Simulation summary

compound	case	functional	remark	potential energy (relative to the slab at rest and the projectile far away) [eV]
bare W(110) surface	one impact of a neutral 5 eV O atom, incident along the normal, on a line that passes 0.87 Å from W at the top and 0.84 Å from W 2.1 Å below the top, slab at 0 K, at the moment of the greatest force on the projectile	r2SCAN+rVV10 on r2SCAN geometries	not checked against measurements; one trajectory, not a mean	1.02
dimerized Si(100) (2×1) with a single H chemisorbed on every dimer atom	one impact of a neutral 15 eV Ar atom, incident along the normal, aimed at a point 0.1 Å from the middle of the widest gap between the top atoms, on a line that passes 1.91 Å from Si 1.2 Å below the top and 0.15 Å from Si 2.5 Å below the top, slab at 0 K, at the moment of the greatest force on the projectile	RPBE on r2SCAN geometries	not checked against measurements; one trajectory, not a mean	9.82
rearranged form of amorphous Si3N4 with F and NH	one impact of a neutral 50 eV Ar atom, incident along the normal, aimed at a point 0.1 Å from the middle of the widest gap between the top atoms, on a line that passes 0.24 Å from H 1.7 Å below the top and 0.37 Å from N 2.5 Å below the top, slab at 0 K, at the moment of the greatest force on the projectile	r2SCAN+rVV10 on r2SCAN geometries	not checked against measurements; one trajectory, not a mean; a learned potential made the glass	12.36
pristine (1̄11) facet of m-HfO₂	one impact of a neutral 25 eV Br atom, incident along the normal, on a line that passes 0.80 Å from O 1.2 Å below the top and 1.59 Å from Hf 1.2 Å below the top, slab at 0 K, at the moment of the greatest force on the projectile	r2SCAN	not checked against measurements; one trajectory, not a mean	10.89